DFT results

HSE06 on r²SCAN geometries gives an In atom (neighbours O at 2.06, 2.10, 2.11, 2.15 and 2.41 Å; nearest metal In at 3.09 Å; 2.15 Å from the defect) at an O vacancy (charge +1; the missing O was bonded to 3 In; nearest metals In at 2.1 Å, In at 2.3 Å, In at 2.5 Å, Ga at 3.2 Å and Zn at 3.6 Å) in amorphous InGaZnO4 of low density (4.75 g/cm³) (remark: not checked against measurements; a learned potential made the glass; it may ionize in a larger cell; this method's Ga and In couplings were 30 to 70% too small in two measured radicals; the isotropic part lacks core polarization; this form is never the stable one in HSE06) a ¹¹⁵In isotropic hyperfine coupling constant of 840 MHz, a ¹¹⁵In hyperfine coupling tensor principal component (smallest in magnitude) of 825 MHz, a ¹¹⁵In A-tensor principal value (middle by absolute value) of 826 MHz and a ¹¹⁵In A-tensor principal value (largest by absolute value) of 868 MHz.